Computed values

When a substrate-free ZrO2 film 8 cation layers thick, cut parallel to the (-111) plane of the monoclinic P21/c crystal (H2O coverage of 4 per 44 Å² on each side) is calculated with r2SCAN+rVV10 (remark: not checked against measurements; some molecules are loosely bound and turn easily; sensitive to the arrangement of H), the Δd_1,2/d_bulk (cation layers counted from the higher-vacuum-level face) is -0.2 %, the Δd_2,3/d_bulk (cation layers counted from the higher-vacuum-level face) is 0.1 %, the Δd_3,4/d_bulk (cation layers counted from the higher-vacuum-level face) is 0.2 %, the Δd_4,5/d_bulk (cation layers counted from the higher-vacuum-level face) is 0.2 %, the Δd_5,6/d_bulk (cation layers counted from the higher-vacuum-level face) is 0.2 % and the Δd_6,7/d_bulk (cation layers counted from the higher-vacuum-level face) is 0.2 %. When a substrate-free HfO2 film 7 cation layers thick, cut parallel to the (110) plane of the monoclinic P21/c crystal (bare surfaces) is calculated with r2SCAN+rVV10 (remark: this method missed its lab check), the Δd_1,2/d_bulk (cation layers counted from the higher-vacuum-level face) is -12.8 %, the Δd_2,3/d_bulk (cation layers counted from the higher-vacuum-level face) is 9.3 %, the Δd_3,4/d_bulk (cation layers counted from the higher-vacuum-level face) is -1.6 %, the Δd_4,5/d_bulk (cation layers counted from the higher-vacuum-level face) is -1.8 %, the Δd_5,6/d_bulk (cation layers counted from the higher-vacuum-level face) is 6.2 % and the Δd_6,7/d_bulk (cation layers counted from the higher-vacuum-level face) is -15.6 %. When an isolated ZnO(0001) slab of 6 cation planes built from the P6_3mc wurtzite phase ((2×2) surface cell of 36 Å², F⁻ added to the positive face and H⁺ to the negative face, 2 of each) is calculated with r2SCAN+rVV10 (remark: not checked against measurements), the percentage change from bulk in the separation of cation layers 1 and 2 (labelled from the positively polarised face) is 0.1 %, the percentage change from bulk in the separation of cation layers 2 and 3 (labelled from the positively polarised face) is 0.2 %, the percentage change from bulk in the separation of cation layers 3 and 4 (labelled from the positively polarised face) is 0.3 %, the percentage change from bulk in the separation of cation layers 4 and 5 (labelled from the positively polarised face) is 0.3 % and the percentage change from bulk in the separation of cation layers 5 and 6 (labelled from the positively polarised face) is 0.5 %. When a free-standing (011) film of 8 cation layers cut from monoclinic (P21/c) Hf0.5Zr0.5O2 (Hf and Zr in alternate planes, with 1 × (O replaced by 2 F) on each face per 38 Å² cell) is calculated with r2SCAN+rVV10 (remark: not checked against measurements), the Δd_1,2/d_bulk (cation layers counted from the higher-vacuum-level face) is -7.2 %, the Δd_2,3/d_bulk (cation layers counted from the higher-vacuum-level face) is 2.8 %, the Δd_3,4/d_bulk (cation layers counted from the higher-vacuum-level face) is -1.2 %, the Δd_4,5/d_bulk (cation layers counted from the higher-vacuum-level face) is 0.8 %, the Δd_5,6/d_bulk (cation layers counted from the higher-vacuum-level face) is -1.1 % and the Δd_6,7/d_bulk (cation layers counted from the higher-vacuum-level face) is 2.7 %. We ran r2SCAN+rVV10 on a freestanding (11-20)-oriented α-Ga2O3 (corundum structure, R-3c) film 4 cation layers thick (5.0 x 5.0 x 13.4 Å reference cell for hkl, uncovered surfaces) (remark: this method missed its lab check; it may have no barrier to the lower form; only metastable) and found that its Δd_1,2/d_bulk (cation layers counted from the higher-vacuum-level face) is -0.5 %, its Δd_2,3/d_bulk (cation layers counted from the higher-vacuum-level face) is 0.5 % and its Δd_3,4/d_bulk (cation layers counted from the higher-vacuum-level face) is 3.3 %. When a free-standing (100) film of 3 cation layers cut from anatase (I41/amd) TiO2 (bare) is calculated with r2SCAN+rVV10 (remark: this method missed its lab check; it may have no barrier to the lower form; only metastable), the relative change in interlayer spacing from the bulk value for cation layers 1 and 2 (layer 1 at the surface, mean of the two faces) is -3.9 %. When a free-standing (0001) film of 4 cation layers cut from hexagonal (P-3m1) La2O3 (2×2 slab with H2O adsorbed on both sides, 3 per 53 Å² on each, indexed to a 3.9 × 3.9 × 6.1 Å cell) is calculated with r2SCAN+rVV10 (remark: not checked against measurements; the film left that phase as it relaxed, and what it became depends on the search; the phase may yet survive in DFT), the relative change in interlayer spacing from the bulk value for cation layers 1 and 2 (layer 1 at the surface, mean of the two faces) is 13.8 % and the relative change in interlayer spacing from the bulk value for cation layers 2 and 3 (layer 1 at the surface, mean of the two faces) is 1.3 %. When the 10-cation-layer free-standing (100) slab of α-PbO2-structured SnO2 (Pbcn) (4.7 x 5.7 x 5.2 Å reference cell for hkl, uncovered surfaces) is calculated with r2SCAN+rVV10 (remark: this method missed its lab check), the relative change in interlayer spacing from the bulk value for cation layers 1 and 2 (layer 1 at the surface, mean of the two faces) is -0.9 %, the relative change in interlayer spacing from the bulk value for cation layers 2 and 3 (layer 1 at the surface, mean of the two faces) is -0.1 %, the relative change in interlayer spacing from the bulk value for cation layers 3 and 4 (layer 1 at the surface, mean of the two faces) is 0.2 %, the relative change in interlayer spacing from the bulk value for cation layers 4 and 5 (layer 1 at the surface, mean of the two faces) is 0.2 % and the relative change in interlayer spacing from the bulk value for cation layers 5 and 6 (layer 1 at the surface, mean of the two faces) is 0.2 %. When a free-standing (100) film of 4 cation layers cut from body-centred tetragonal (P42/mnm) GaN (5.5 x 5.5 x 3.2 Å reference cell for hkl, uncovered surfaces) is calculated with r2SCAN+rVV10 (remark: this method missed its lab check), the relative change in interlayer spacing from the bulk value for cation layers 1 and 2 (layer 1 at the surface, mean of the two faces) is -4.5 % and the relative change in interlayer spacing from the bulk value for cation layers 2 and 3 (layer 1 at the surface, mean of the two faces) is -1.8 %. We ran r2SCAN+rVV10 on a free-standing (01-12) film of 6 cation layers cut from α (corundum, R-3c) Al2O3 (indexed on a 4.8 × 4.8 × 13.0 Å cell, bare) (remark: this method missed its lab check) and found that its relative change in interlayer spacing from the bulk value for cation layers 1 and 2 (layer 1 at the surface, mean of the two faces) is -9.6 %, its relative change in interlayer spacing from the bulk value for cation layers 2 and 3 (layer 1 at the surface, mean of the two faces) is 2.9 % and its relative change in interlayer spacing from the bulk value for cation layers 3 and 4 (layer 1 at the surface, mean of the two faces) is -2.1 %. We ran r2SCAN+rVV10 on a free-standing (0001) film of 12 cation layers cut from layered hexagonal (P63/mmc) AlN (indexed on a 3.3 × 3.3 × 4.1 Å cell, bare) (remark: this method missed its lab check) and found that its relative change in interlayer spacing from the bulk value for cation layers 1 and 2 (layer 1 at the surface, mean of the two faces) is -2.9 %, its relative change in interlayer spacing from the bulk value for cation layers 2 and 3 (layer 1 at the surface, mean of the two faces) is 0.5 %, its relative change in interlayer spacing from the bulk value for cation layers 3 and 4 (layer 1 at the surface, mean of the two faces) is -0.1 %, its relative change in interlayer spacing from the bulk value for cation layers 4 and 5 (layer 1 at the surface, mean of the two faces) is -0.1 %, its relative change in interlayer spacing from the bulk value for cation layers 5 and 6 (layer 1 at the surface, mean of the two faces) is -0.1 % and its relative change in interlayer spacing from the bulk value for cation layers 6 and 7 (layer 1 at the surface, mean of the two faces) is -0.1 %.